Within ωB97M-V//ωB97X-D3(BJ), the gas-phase ion-pair formation e⁻ + Hf(NMe2)3(O2CH) → Hf(NMe2)3⁺ + O2CH⁻ + e⁻ (remark: not checked against measurements) is found to have a thermochemical reaction threshold ΔE(0 K) of 7.78 eV.
Within r2SCAN-D4//ωB97X-D3(BJ), the gas-phase dissociative ionization e⁻ + Zr(NMe2)2 → Zr(NMe2) + NMe2⁺ (rearranged) + 2 e⁻ (remark: not checked against measurements; a ground state's spin is unsure) is found to have a thermochemical reaction threshold ΔE(0 K) of 9.82 eV.
the reaction Cr(CO)5(NH3)(g) + e⁻ → Cr(CO)5(g) + NH3⁺(g) + 2e⁻ was studied in r2SCAN-D4//ωB97X-D3(BJ) (remark: not checked against measurements), where its thermochemical reaction threshold ΔE(0 K) equals 11.22 eV.
Within PBE0-D3(BJ)//ωB97X-D3(BJ), the gas-phase dissociative electron attachment e⁻ + MoCl2(NCMe) → MoCl(NCMe)⁻ (rearranged) + Cl (NCMe: acetonitrile) (remark: not checked against measurements) is found to have a thermochemical reaction threshold ΔE(0 K) of 2.69 eV.
the gas-phase dissociative electron attachment e⁻ + W(CO)4(NCMe) → W(CO)3(NCMe)⁻ (rearranged) + CO (NCMe: acetonitrile) was studied in r2SCAN-D4//ωB97X-D3(BJ) (remark: not checked against measurements), where its thermochemical reaction threshold ΔE(0 K) equals -0.17 eV.
the gas-phase dissociative ionization e⁻ + CoCp(CO)(CNMe) → CoCp(CNMe) + CO⁺ + 2 e⁻ (CNMe: methyl isocyanide) was studied in ωB97M-V//ωB97X-D3(BJ) (remark: not checked against measurements), where its thermochemical reaction threshold ΔE(0 K) equals 15.27 eV.
the gas-phase dissociative ionization e⁻ + GeH3(SMe) → GeH3 + SMe⁺ (rearranged) + 2 e⁻ was studied in CCSD(T)//ωB97X-D3(BJ) (remark: not checked against measurements), where its thermochemical reaction threshold ΔE(0 K) equals 11.03 eV.
Within PBE0-D3(BJ)//ωB97X-D3(BJ), the gas-phase dissociative ionization e⁻ + Mn(CF3)(CO)5 → Mn(CF3)(CO)4⁺ + CO + 2 e⁻ (remark: not checked against measurements; the double hybrid and the other functionals disagree; a ground state's spin is unsure) is found to have a thermochemical reaction threshold ΔE(0 K) of 10.10 eV.
Within CCSD(T)//ωB97X-D3(BJ), the gas-phase dissociative ionization e⁻ + CrO2H(NMe2) → CrO2(NMe2)⁺ + H + 2 e⁻ (remark: not checked against measurements; some of this molecule's thresholds have a large triples correction) is found to have a thermochemical reaction threshold ΔE(0 K) of 11.64 eV.
the gas-phase DEA channel Cr(CO)4(PH3) + e⁻ → Cr(CO)4⁻ + PH3 was studied in PBE0-D3(BJ)//ωB97X-D3(BJ) (remark: not checked against measurements), where its thermochemical reaction threshold ΔE(0 K) equals -0.36 eV.
the gas-phase ion-pair formation e⁻ + SiCpF3 → SiF3⁻ + Cp⁺ + e⁻ was studied in CCSD(T)//ωB97X-D3(BJ) (remark: not checked against measurements), where its thermochemical reaction threshold ΔE(0 K) equals 9.56 eV.
Within CCSD(T)//ωB97X-D3(BJ), O2CH⁻ formation from gaseous Fe(O2CH)2 by electron-induced ion-pair dissociation, leaving Fe(O2CH)⁺ (remark: not checked against measurements) is found to have a thermochemical reaction threshold ΔE(0 K) of 9.02 eV.
Within ωB97M-V//ωB97X-D3(BJ), the gas-phase dissociative electron attachment e⁻ + ScH(iPr)2 → ScH(iPr) + iPr⁻ (remark: not checked against measurements) is found to have a thermochemical reaction threshold ΔE(0 K) of 2.95 eV.
Within PBE0-D3(BJ)//ωB97X-D3(BJ), the gas-phase reaction e + SeH(NiPr2) → SeH + NiPr2⁺ + 2e with rearrangement of the cation (remark: not checked against measurements) is found to have a thermochemical reaction threshold ΔE(0 K) of 6.53 eV.
Within B2GP-PLYP-D3(BJ)//ωB97X-D3(BJ), the gas-phase dissociative ionization e⁻ + Ti(NEt2)4 → Ti(NEt2)3 + NEt2⁺ (rearranged) + 2 e⁻ (remark: not checked against measurements) is found to have a thermochemical reaction threshold ΔE(0 K) of 8.65 eV.
the gas-phase ion-pair formation e⁻ + ZnMe(NC4H8) → ZnMe⁻ + NC4H8⁺ (rearranged) + e⁻ (ligand: pyrrolidino) was studied in CCSD(T)//ωB97X-D3(BJ) (remark: not checked against measurements), where its thermochemical reaction threshold ΔE(0 K) equals 7.55 eV.
the gas-phase ion-pair formation e⁻ + HfCl4(NCMe) → HfCl3(NCMe)⁺ + Cl⁻ + e⁻ (NCMe: acetonitrile) was studied in CCSD(T)//ωB97X-D3(BJ) (remark: not checked against measurements), where its thermochemical reaction threshold ΔE(0 K) equals 7.09 eV.
Within CCSD(T)//ωB97X-D3(BJ), the gas-phase dissociative ionization e⁻ + GeCl2(OEt) → GeCl(OEt) + Cl⁺ + 2 e⁻ (remark: not checked against measurements) is found to have a thermochemical reaction threshold ΔE(0 K) of 14.68 eV.
the gas-phase ion-pair formation e⁻ + MgCp(NCO) → MgCp⁺ + NCO⁻ + e⁻ was studied in CCSD(T)//ωB97X-D3(BJ) (remark: not checked against measurements), where its thermochemical reaction threshold ΔE(0 K) equals 7.93 eV.
Within CCSD(T)//ωB97X-D3(BJ), the gas-phase dissociative electron attachment e⁻ + Se(NHMe)(NEtMe) → Se(NHMe)⁻ + NEtMe (remark: not checked against measurements) is found to have a thermochemical reaction threshold ΔE(0 K) of 0.52 eV.
the gas-phase dissociative electron attachment e⁻ + Te(NH2)(NEt2) → Te(NEt2)⁻ + NH2 was studied in PBE0-D3(BJ)//ωB97X-D3(BJ) (remark: not checked against measurements), where its thermochemical reaction threshold ΔE(0 K) equals 0.53 eV.
the gas-phase dissociative ionization e⁻ + Si(NMe2)3 → Si(NMe2)2 + NMe2⁺ (rearranged) + 2 e⁻ was studied in ωB97M-V//ωB97X-D3(BJ) (remark: not checked against measurements), where its thermochemical reaction threshold ΔE(0 K) equals 7.64 eV.
the gas-phase dissociative ionization e⁻ + Si(NMe2)3(OiPr) → Si(NMe2)2(OiPr) + NMe2⁺ (rearranged) + 2 e⁻ was studied in B2GP-PLYP-D3(BJ)//ωB97X-D3(BJ) (remark: not checked against measurements), where its thermochemical reaction threshold ΔE(0 K) equals 10.00 eV.
the gas-phase ion-pair formation e⁻ + VH(vinyl)3 → V(vinyl)3⁺ (rearranged) + H⁻ + e⁻ was studied in r2SCAN-D4//ωB97X-D3(BJ) (remark: not checked against measurements), where its thermochemical reaction threshold ΔE(0 K) equals 7.72 eV.
Within PBE0-D3(BJ)//ωB97X-D3(BJ), the gas-phase dissociative ionization e⁻ + LaCl2(NEt2) → LaCl(NEt2) + Cl⁺ + 2 e⁻ (remark: not checked against measurements) is found to have a thermochemical reaction threshold ΔE(0 K) of 18.26 eV.
Within ωB97M-V//ωB97X-D3(BJ), the gas-phase ion-pair formation e⁻ + MoCl5(thf) → MoCl5⁻ + THF⁺ + e⁻ (thf: tetrahydrofuran) (remark: not checked against measurements) is found to have a thermochemical reaction threshold ΔE(0 K) of 5.72 eV.
the gas-phase dissociative ionization e⁻ + IrCp(CO)(thf) → Ir(CO)(thf) + Cp⁺ + 2 e⁻ (thf: tetrahydrofuran) was studied in PBE0-D3(BJ)//ωB97X-D3(BJ) (remark: not checked against measurements), where its thermochemical reaction threshold ΔE(0 K) equals 11.10 eV.
Within ωB97M-V//ωB97X-D3(BJ), the gas-phase dissociative ionization e⁻ + Nb(SiMe3)Cl4 → Nb(SiMe3)Cl3 + Cl⁺ + 2 e⁻ (remark: not checked against measurements) is found to have a thermochemical reaction threshold ΔE(0 K) of 16.27 eV.
the gas-phase dissociative ionization e⁻ + MoCl2(NCMe)2 → MoCl(NCMe)2⁺ (rearranged) + Cl + 2 e⁻ (NCMe: acetonitrile) was studied in r2SCAN-D4//ωB97X-D3(BJ) (remark: not checked against measurements), where its thermochemical reaction threshold ΔE(0 K) equals 9.67 eV.
the gas-phase dissociative electron attachment e⁻ + ZrCl4(NCMe) → ZrCl3(NCMe)⁻ + Cl (NCMe: acetonitrile) was studied in PBE0-D3(BJ)//ωB97X-D3(BJ) (remark: not checked against measurements), where its thermochemical reaction threshold ΔE(0 K) equals 1.64 eV.
the gas-phase dissociative electron attachment e⁻ + Mo(MeCp)(NO) → Mo(MeCp)⁻ + NO was studied in CCSD(T)//ωB97X-D3(BJ) (remark: not checked against measurements; some of this molecule's thresholds have a large triples correction; a ground state's spin is unsure; spin-contaminated), where its thermochemical reaction threshold ΔE(0 K) equals 2.56 eV.
the gas-phase dissociative electron attachment e⁻ + SeMe(OtBu) → Se(OtBu) + CH3⁻ was studied in CCSD(T)//ωB97X-D3(BJ) (remark: not checked against measurements), where its thermochemical reaction threshold ΔE(0 K) equals 2.46 eV.